Calculated properties

Task: estimate the harmonic transition-state theory on rev-vdW-DF2 result for CH3C(C)CH3(ads) → CH3C(C)CH2(ads) + H(ads) on CoAl(110) with mixed Al/Co termination (remark: this method missed its lab check on barriers).
Answer: log10 of the rate constant of the forward reaction in s⁻¹ at 200 °C 3.2, log10 of the rate constant of the forward reaction in s⁻¹ at 300 °C 4.8, log10 of the rate constant of the forward reaction in s⁻¹ at 400 °C 6.0 and log10 of the reverse reaction rate per site in s⁻¹ at unit coverages and 300 °C 3.4

Q: What does TASK on r2SCAN geometries give for the P-4m2 phase of Si3Ge with bismuth substituted for 0.694% of its silicon atoms (2.5×10²⁰ dopants per cm³) (ordered alloy, periodic array of neutral dopants, site beside 2 Si and 2 Ge, at the undoped r2SCAN lattice, site symmetry mm2, no spin-orbit coupling) (remark: not checked against measurements; another form is close in energy, and other methods may prefer it)?
A: The energy shift of the top of the valence band on doping, with the cores of the host atoms lined up is -0.011 eV, the spectral weight retained by the valence band edge is 99 %, the bismuth character of the valence band edge is 0.8 %, the CBM shift upon doping, with host-core alignment is -0.028 eV, the Bloch spectral weight of the CB edge is 99 % and the Bi character at the bottom of the conduction band is 0.7 %.

Task: estimate the HSE06 on r2SCAN+rVV10 geometries result for rock salt ZnO with Na on 25% of the cation sites and Ga on 25% of the cation sites (stress-free, one quasi-random Zn24Na12Ga12O48 cell) (remark: the same calculation in r2SCAN+rVV10 missed its lab check).
Answer: relative energy (wurtzite phase = 0) 56.9 meV per formula unit

Task: estimate the rev-vdW-DF2 result for CHC(CH)N/CoSi2(111) (Si-terminated).
Answer: net QTAIM charge on the adsorbate -2.57 e, work function shift on adsorption at 1 adsorbate per 1.12 nm² -0.32 eV and largest harmonic frequency of the adsorbed species 3062 cm⁻¹